PET-OMAD-S+D3(BJ) (machine-learned potential) gives OsO2F4 in #169 (+0.5% biaxial strain in the (0001) plane) an atomic volume of 14.3 A^3/atom.
optB88-vdW gives TaSi in #65 a density of states N(E) averaged over approximately E_F ± 0.2 eV of 0.424 states/eV per atom and a mean magnitude of the group velocity on the Fermi surface of 8.137 10⁵ m/s.